DFT results

formula; symmetry; experiment; functional; G_VRH [GPa]; Young's modulus (Voigt–Reuss–Hill average) [GPa]; single-crystal elastic constant C11 [GPa]; single-crystal elastic constant C12 [GPa]; single-crystal elastic constant C44 [GPa]; VRH Poisson's ratio
cubic barium difluoride; Fm-3m, no. 225; shear modulus 25 GPa (cubic, polycrystal, 293 K), Young's modulus 65 GPa, C11 90 GPa (300 K), C12 41.2 GPa (single crystal, 300 K), C44 25.68 GPa (single crystal, 298 K), Poisson's ratio 0.3; DFT (r2SCAN); 25.61; 67.42; 94.10; 44.58; 26.20; 0.316